Simulation summary

TaNb3 (Fm-3m), neutral Ta vacancy, 32-atom cell by PBE => mean outward shift of the defect site's first shell of neighbours -0.148 Å, largest shift of a host atom 0.148 Å
SnCuO2 (Pm), neutral Cu vacancy (site 2 of 3), 24-atom cell by PBE => mean outward shift of the defect site's first shell of neighbours 0.160 Å, largest shift of a host atom 0.252 Å
Ga2AlAsSb2 (Imm2, No. 44), neutral As_Ga center (next to 4 Sb), simulation box of 30 atoms by PBE => mean outward shift of the defect site's first shell of neighbours 0.111 Å, largest shift of a host atom 0.126 Å
MoGeSi (Pmn2_1, No. 31), neutral V_Ge center (8-fold site), simulation box of 24 atoms by PBE => mean outward shift of the defect site's first shell of neighbours -0.066 Å, largest shift of a host atom 0.188 Å